First-principles data

r²SCAN run on Ga₃CuAgNi₃ (Pmm2) finished: ΔE_f = -0.09 eV/atom